Calculated properties

MgSc<sub>2</sub>HfN<sub>4</sub> (space group P2/m), neutral V<sub>Mg</sub> center, supercell of 32 atoms; DFT (r2SCAN); mean radial shift ⟨Δr⟩ of the defect's first neighbours (negative if inward): 0.098 Å; greatest distance moved by any host atom: 0.113 Å
FeIrGa (space group P-62m), neutral Ir<sub>Ga</sub> center, supercell of 27 atoms; DFT (r2SCAN); mean radial shift ⟨Δr⟩ of the defect's first neighbours (negative if inward): -0.031 Å; greatest distance moved by any host atom: 0.128 Å
MgTi<sub>4</sub>O<sub>8</sub> (space group I-4m2), neutral Mg<sub>Ti</sub> center, supercell of 26 atoms; DFT (r2SCAN); mean radial shift ⟨Δr⟩ of the defect's first neighbours (negative if inward): 0.066 Å; greatest distance moved by any host atom: 0.114 Å
Ge<sub>3</sub>Sb<sub>2</sub>SeTe<sub>5</sub> (space group Cm), neutral V<sub>Te</sub> center (site 5 of 5), supercell of 33 atoms; r2SCAN+rVV10; mean radial shift ⟨Δr⟩ of the defect's first neighbours (negative if inward): 0.297 Å; greatest distance moved by any host atom: 0.308 Å
Ba<sub>2</sub>In<sub>2</sub>O<sub>5</sub> (space group Pmm2), neutral V<sub>O</sub> center (site 4 of 4), supercell of 36 atoms; DFT (r2SCAN); mean radial shift ⟨Δr⟩ of the defect's first neighbours (negative if inward): -0.158 Å; greatest distance moved by any host atom: 0.255 Å
TiNb<sub>3</sub>Co<sub>7</sub>Cu (space group Cm), neutral V<sub>Co</sub> center (next to 6 Co), supercell of 36 atoms; DFT (r2SCAN); mean radial shift ⟨Δr⟩ of the defect's first neighbours (negative if inward): -0.114 Å; greatest distance moved by any host atom: 0.229 Å
Ta3MoS7Se (space group R3m), neutral Ta vacancy (site 3 of 3), 36-atom cell; rVV10; mean radial shift ⟨Δr⟩ of the defect's first neighbours (negative if inward): 0.008 Å; greatest distance moved by any host atom: 0.066 Å
CaY<sub>2</sub>Cu<sub>6</sub> (space group P6/mmm), neutral V<sub>Y</sub> center, supercell of 27 atoms; DFT (r2SCAN); mean radial shift ⟨Δr⟩ of the defect's first neighbours (negative if inward): -0.248 Å; greatest distance moved by any host atom: 0.524 Å